Simulation summary

rev-vdW-DF2 gives SiSe2 (#72) (+0.75% axial strain in the [100] direction) (remark: doubtful: it relaxed to a cell whose proportions differ from the given one's by over 8%) a mean electron mass of 0.58 electron masses. HLE17 gives CO2 (#205) (+3% axial strain in the [110] direction) a mean electron mass of 0.82 electron masses. r2SCAN predicts that NbAlO4 (#18) has a mean electron mass of 1.33 electron masses. mBEEF predicts that pyrite-type SiN2 (-1.2% axial strain in the [001] direction) has a mean electron mass of 0.64 electron masses. HSE06 predicts that RhTeBr (#160) has a mean electron mass of 0.56 electron masses. HSEsol predicts that a sheet of InSiTe3 (+1.5% biaxial strain in its plane) has a mean electron mass of 0.33 electron masses. EV93 predicts that W2AlTlO8 (#164) (remark: doubtful) has a mean electron mass of 3.20 electron masses. HLE17 gives AgBa2SbO6 (#87) (+2.4% axial strain in the [001] direction) (remark: doubtful) a mean electron mass of 2.44 electron masses. r2SCAN+rVV10 predicts that Cd6S4SeTe (#8) has a mean electron mass of 0.12 electron masses. r2SCAN+D3(BJ) predicts that C28H14O6 (#14) has a mean electron mass of 2.67 electron masses. MS2 predicts that GaSrSiH (#156) (-1.2% (10-10) biaxial strain) has a mean electron mass of 0.28 electron masses. rev-vdW-DF2 gives MgLa2Te4 (R-3m) a mean electron mass of 0.57 electron masses.